Computed values

Crystal, Symmetry, Method, Volume per atom [Å³ per atom]
monoclinic CaHMgN, C2, DFT (PBE), 13.3
tetragonal AgW4, I4/mmm, EAM (force field), 16.4
zinc-blende AlP, F-43m, DFT (PBE), 20.9
trigonal CrHfN3Zr, P3m1, MACE-MPA-0 (machine-learned potential), 10.7
cubic Mo3NTl, Pm-3m, r2SCAN meta-GGA, 14.6
monoclinic O4PbSn3, Cm, r2SCAN+rVV10, 17.8
trigonal AgB2C2Na, P-3m1, DFT (PBEsol), 9.6
orthorhombic F6FeRbTl, Imma, PBE+U, 17.9